{"formula": "HCOOH* → HCO* + OH* on (CH₃)₃CN-precovered Mo(110) (1.7 (CH₃)₃CN/nm²)", "case": "cell cross-section 1.75 nm^2", "xc": "RPBE//rev-vdW-DF2", "remark": "any barrier to entering the layer is left out", "apparent activation barrier, referenced to the gas-phase reactant [eV]": -0.34}
{"formula": "the reaction HCHO* → CH2* + O* on Rh(111) precovered with 1.9 (EtCp) per nm²", "case": "1.57 nm² cell", "xc": "RPBE//rev-vdW-DF2", "remark": "any barrier to entering the layer is left out", "apparent activation barrier, referenced to the gas-phase reactant [eV]": 0.61}
{"formula": "the reaction CH3CH2I* → CH2CH2I* + H* on Ru(0001) precovered with 9.8 CO per nm²", "case": "1.02 nm² cell", "xc": "rev-vdW-DF2", "remark": "this method missed its lab check on clean surfaces' barriers; any barrier to entering the layer is left out; only an estimate, as no saddle converged; further bonds break past the saddle", "apparent activation barrier, referenced to the gas-phase reactant [eV]": -0.24}
{"formula": "dissociation of adsorbed IrF₆ into adsorbed IrF₅ and F on F-precovered Ir(211) (11.0 F atoms per nm²)", "case": "cell cross-section 1.09 nm^2", "xc": "RPBE//rev-vdW-DF2", "remark": "the barrier may be too high, as the path starts above the reactants' lowest state; the layer rearranges into a higher form than its reference, and a lower one may exist; a lower path, on which other bonds change too, may exist", "apparent activation barrier, referenced to the gas-phase reactant [eV]": 2.27}